Calculations on interstitial C near the interface of amorphous HfO2 on amorphous InGaZn4O7 (1.1 Å into the amorphous InGaZn4O7 from interface 2, bonded to 3 O at charge +4, bonded to 1 In + 2 O at charge 0) with HSE06 hybrid DFT (remark: one site in one model; its depth differs with its charge; this method missed its lab check) yield an A$_{iso}$(C$\bar{1}$3) at the site of maximum spin density, q = +3 of 444.0 MHz.

With HSE06 hybrid DFT, we obtain for C_O-H complex near the a-Al$_2$O$_3$/a-InGaZn$_4$O$_7$ interface (within non-crystalline Al$_2$O$_3$, 0.3 Å from interface no. 1) (remark: one site in one model; the passivant doesn't stay bonded at the defect; this method missed its lab check) an A$_{iso}$(C$\bar{1}$3) at the site of maximum spin density, q = +6 of 500.8 MHz.

Calculations on C on O's site with added H near the interface of amorphous Al2O3 on β-Ga2O3(-201) (0.8 Å from interface 1 on the β-Ga$_2$O$_3$ side) with HSE06 hybrid DFT (remark: one site in one model; the passivant doesn't stay bonded at the defect; this method missed its lab check) yield an A$_{iso}$(C$\bar{1}$3) at the site of maximum spin density, q = +4 of 48.3 MHz.

Calculations on a Si vacancy near the interface of nitrided SiO2 on the polar faces of 4H-SiC (6.4 Å into the 4H-SiC from interface 2, the C face, (000-1), of 4H-SiC against nitrided SiO2, at a site bonded to 4 C) with HSE06 hybrid DFT (remark: one site in one model; the defect moves or rebonds away from this site; this method missed its lab check) yield an A$_{iso}$(C$\bar{1}$3) at the site of maximum spin density, q = +1 of 159.9 MHz.